When a (11-20)-oriented SrAg2Te2 surface [P-3m1, no. 164] (9.3 Å slab) is calculated with DFT-HSE06, the surface energy is 0.35 J/m2. When a neutral missing Gd atom in GdPd2O4 [I4_1/a, no. 88] (cell size N_atoms = 28) is calculated with DFT-r2SCAN, the density of states within about 0.4 eV of the Fermi level is 0.488 states/eV per atom, the spin polarisation near the Fermi level is 27.69 %, the net spin moment of the cell is 16.14 μB and the largest spin moment on one atom is 6.922 μB. We ran DFT-r2SCAN on a neutral missing La atom in LaPtCu4 [F-43m, no. 216] (cell size N_atoms = 24) and found that its mean outward shift of the defect site's first shell of neighbours is -0.096 Å and its largest shift of a host atom is 0.131 Å. When a neutral missing Si atom in Y3PdZn3Si2 [P31m, no. 157] (cell size N_atoms = 27) is calculated with DFT-HSE06, the density of states within about 0.4 eV of the Fermi level is 0.342 states/eV per atom. We ran DFT-PBEsol on a (010)-oriented B4PAs2Sb surface [Cm, no. 8] (6.8 Å slab) and found that its calculated band gap is 0.41 eV. When a neutral missing Nb atom (site 1 of 2) in Ta3Nb2TiC6 [P1, no. 1] (supercell size: 24 atoms, reference: pure elements) is calculated with r²SCAN+SOC (remark: doubtful: it includes the strain energy of another functional's geometry), the formation energy is 4.88 eV. We ran DFT-r2SCAN on Ge substituting for Si in Ca2Pd6Si [R-3m] (1 in 4) and found that its substitution energy is 0.69 eV. We ran PET-OMat-S (machine-learned potential) on SnGe2C4Si [I-4] and found that its volume is 12.7 Å³/atom. We ran DFT (LDA) on the (001) surface of Sc2SiSe [Cmcm] (5.6 Å film) and found that its density of states within about 0.2 eV of the Fermi level is 0.707 states/eV per atom. We ran DFT (LDA) on a sheet of ScHfTe4 [P2/m, no. 10] (2L) and found that its density of states within about 0.2 eV of the Fermi level is 0.406 states/eV per atom. When a (010)-oriented Ag2Cu2TeO6 surface [C2/m, no. 12] (13.2 Å slab) is calculated with DFT-HSE06 (remark: not the ground state), the electron affinity is 3.85 eV. We ran DFT-PBEsol on a Ge atom occupying a Sb lattice site in PtSbSe [P3m1, no. 156] (substituted fraction x = 1/9) and found that its substitution energy is 0.51 eV.